Calculations on Cl12 Os1 S2 (space group C2/m) with HISS (remark: doubtful: the result may have an error that comes from the set-up or the analysis) yield a highest spin moment of any atom of 1.476 μ_B.